Simulation summary

With PET-MAD-S 1.6 (machine-learned potential), we obtain for orthorhombic BaSrAgCuO4 in Pmmm ([100]–[001] shear strain: +1.2%) a strain energy per atom of 0.228 meV/atom and a shear stress σs of 0.433 GPa.
Calculations on orthorhombic ordered Sr0.5Ca0.5MgZnGe2 in C222 (under uniaxial strain of +2% in the [001] direction, other dimensions fixed) with DFT-r2SCAN yield a strain energy per atom of 2.107 meV/atom and a longitudinal stress in uniaxial tension (+) or compression (−) of 1.734 GPa.
With r2SCAN+rVV10, we obtain for triclinic PdS6Br2 in P-1 (ε_[001] = -1%, uniaxial) a strain energy per atom of 0.162 meV/atom and a longitudinal stress in uniaxial tension (+) or compression (−) of -0.198 GPa.
Calculations on RuB in P-6m2 (+1.6% uniaxial strain along [11-20]) with PET-OMAD-S (machine-learned potential) yield a strain energy per atom of 2.917 meV/atom and a longitudinal stress in uniaxial tension (+) or compression (−) of 5.556 GPa.
With PET-OMat-S (machine-learned potential), we obtain for full-Heusler MnCo2Si (ε_biax = -2.4% in the (001) plane) a strain energy per atom of 8.711 meV/atom and a ⟨σ∥⟩ (tension positive) of -4.724 GPa.
Calculations on tetragonal K5AgO2Se in P4/mmm (ε_[001] = +2%, uniaxial) with PET-OMat-S+D3(BJ) (machine-learned potential) yield a strain energy per atom of 1.764 meV/atom and a longitudinal stress in uniaxial tension (+) or compression (−) of 0.936 GPa.
Calculations on orthorhombic calcium orthostannate (Ca2SnO4) in Pbam (ε_biax = +1.5% in the (001) plane) with DFT-r2SCAN yield a strain energy per atom of 4.488 meV/atom and a ⟨σ∥⟩ (tension positive) of 3.866 GPa.
With MACE-MPA-0 (machine-learned potential), we obtain for orthorhombic ordered In0.6Al0.4P0.6Sb0.4 in Imm2 (ε_[100] = -1%, uniaxial) a strain energy per atom of 0.624 meV/atom and a longitudinal stress in uniaxial tension (+) or compression (−) of -0.728 GPa.
With PET-OMat-S+D3(BJ) (machine-learned potential), we obtain for rhombohedral ordered BiSbS0.5Te2.5 in R3m (under uniaxial strain of +2% in the [11-20] direction, other dimensions fixed) a strain energy per atom of 2.426 meV/atom and a longitudinal stress in uniaxial tension (+) or compression (−) of 1.222 GPa.
Calculations on Y2SeO6 in I-42m (-2% biaxial strain in the (110) plane) with DFT-PBEsol yield a strain energy per atom of 9.299 meV/atom and a ⟨σ∥⟩ (tension positive) of -5.516 GPa.
With PET-OMAD-S+D3(BJ) (machine-learned potential), we obtain for TaNbN2 in Imm2 (-1% biaxial strain in the (001) plane) a strain energy per atom of 5.120 meV/atom and a ⟨σ∥⟩ (tension positive) of -8.169 GPa.
Calculations on hexagonal WTeO6 in P6/mmm (ε_biax = +1.2% in the (11-20) plane) with DFT-PBEsol yield a strain energy per atom of 5.024 meV/atom and a ⟨σ∥⟩ (tension positive) of 4.889 GPa.
With DFT-r2SCAN, we obtain for orthorhombic barium metaniobate (BaNb2O6) in Pmma (ε_biax = +2.4% in the (001) plane) a strain energy per atom of 14.40 meV/atom and a ⟨σ∥⟩ (tension positive) of 6.791 GPa.
With SevenNet-l3i5 (machine-learned potential), we obtain for monoclinic Fe2IrRh3Pt3 in Cm (ε_biax = +1.5% in the (010) plane) (remark: not the ground state) a strain energy per atom of 3.522 meV/atom and a ⟨σ∥⟩ (tension positive) of 2.587 GPa.
With MACE-MPA-0 (machine-learned potential), we obtain for LuF3 in Pm-3m (+1.2% uniaxial strain along [001]) a strain energy per atom of 1.679 meV/atom and a longitudinal stress in uniaxial tension (+) or compression (−) of 2.301 GPa.
Calculations on rhombohedral In4Al3Sb7 in R3m (ε_biax = -1.5% in the (0001) plane) with DFT-r2SCAN yield a strain energy per atom of 4.955 meV/atom and a ⟨σ∥⟩ (tension positive) of -1.649 GPa.
Calculations on orthorhombic Ti2CrCoPt2Al2 in Pmmm (under uniaxial strain of +1.5% in the [100] direction, other dimensions fixed) with PET-OMat-S (machine-learned potential) yield a strain energy per atom of 2.775 meV/atom and a longitudinal stress in uniaxial tension (+) or compression (−) of 4.154 GPa.
With SevenNet-0 (machine-learned potential), we obtain for sigma-phase Ta2Al (ε_biax = +1.2% in the (001) plane) a strain energy per atom of 3.716 meV/atom and a ⟨σ∥⟩ (tension positive) of 2.859 GPa.
Calculations on cotunnite-type cadmium fluoride (ε_biax = +1% in the (010) plane) with DFT-PBEsol yield a strain energy per atom of 1.032 meV/atom and a ⟨σ∥⟩ (tension positive) of 1.398 GPa.
With DFT (LDA), we obtain for tetragonal CoGaGe in P4/nmm (ε_biax = +1.2% in the (001) plane) (remark: doubtful) a strain energy per atom of 3.613 meV/atom and a ⟨σ∥⟩ (tension positive) of 3.071 GPa.
With DFT-r2SCAN, we obtain for monoclinic ordered Rb0.5Li1.5S in C2/m (+2.25% equibiaxial strain in (100), other strain components zero) a strain energy per atom of 3.163 meV/atom and a ⟨σ∥⟩ (tension positive) of 1.327 GPa.
Calculations on Zr4PtCu in I422 (-2% biaxial strain in the (100) plane) with EAM (force field) yield a strain energy per atom of 3.062 meV/atom and a ⟨σ∥⟩ (tension positive) of -1.294 GPa.
With DFT-PBEsol, we obtain for tetragonal FeIrPt6 in I4/mmm (ε_biax = -1% in the (001) plane) a strain energy per atom of 3.837 meV/atom and a ⟨σ∥⟩ (tension positive) of -4.145 GPa.
With DFT-PBEsol, we obtain for SnGe5SeTe5 in Cm (-1.5% uniaxial strain along [001]) a strain energy per atom of 1.348 meV/atom and a longitudinal stress in uniaxial tension (+) or compression (−) of -1.054 GPa.
With AM05, we obtain for Sn4S3Te in Amm2 (+1.6% biaxial strain in the (100) plane) a strain energy per atom of 3.753 meV/atom and a ⟨σ∥⟩ (tension positive) of 1.337 GPa.
Calculations on orthorhombic Sr4AuZn3 in Pmm2 (ε_biax = -2% in the (001) plane) with DFT-PBEsol (remark: doubtful) yield a strain energy per atom of 2.915 meV/atom.
With DFT-PBEsol, we obtain for trigonal Sn6Ge5Si in P3m1 (ε_biax = -2.4% in the (0001) plane) (remark: doubtful) a strain energy per atom of 10.47 meV/atom.
Calculations on FePt2Ni in P4/mmm (+0.75% biaxial strain in the (001) plane) with PET-OMat-S (machine-learned potential) yield a strain energy per atom of 1.089 meV/atom and a ⟨σ∥⟩ (tension positive) of 1.711 GPa.
Calculations on Ta3B2 in P4/mbm (+1.5% uniaxial strain along [100], other dimensions held) with MACE-MPA-0 (machine-learned potential) yield a strain energy per atom of 4.729 meV/atom and a longitudinal stress in uniaxial tension (+) or compression (−) of 7.789 GPa.
Calculations on Ca2ZnNSb in P21/m (+0.5% biaxial strain in the (100) plane) with optB88-vdW yield a strain energy per atom of 0.383 meV/atom and a ⟨σ∥⟩ (tension positive) of 0.552 GPa.
Calculations on trigonal ordered In0.125Ga0.875Te0.25Se0.75 in P3m1 (+2.4% equibiaxial strain in (0001), other strain components zero) with PET-OMat-S+D3(BJ) (machine-learned potential) yield a strain energy per atom of 8.908 meV/atom and a ⟨σ∥⟩ (tension positive) of 2.134 GPa.
Calculations on a nanosheet of Sn2GeSe6 (biaxially strained in plane by -0.5%) with DFT-r2SCAN yield a strain energy per atom of 0.646 meV/atom and an average in-plane stress (tensile positive) of -0.463 N/m.